DFT results

- ordered In0.25Al0.75N in No. 156, at 4 GPa: DFT (PBEsol) (remark: without LO-TO splitting) maximum zone-center phonon frequency (no LO-TO splitting) 827 cm⁻¹
- Rb2NaCaF6 in No. 225: HSE06 hybrid DFT (remark: without LO-TO splitting) maximum zone-center phonon frequency (no LO-TO splitting) 394 cm⁻¹